Simulation summary

crystal & symmetry & case & theory & result \\
\hline
Pb6Sn2Se3Te5 & Amm2 & -0.5% biaxial strain in the (001) plane & DFT-PBEsol & maximum first-shell Se–neighbour separation r$_{max}$ 3.128 Å; out-of-plane strain ε$_{⊥}$ for the (001) orientation 0.057 % \\
beta-Ga$_{2}$Se$_{3}$ & Cc & (100) biaxial strain, ε = -1% & DFT-PBE & maximum first-shell Se–neighbour separation r$_{max}$ 2.509 Å; out-of-plane strain ε$_{⊥}$ for the (100) orientation 0.373 % \\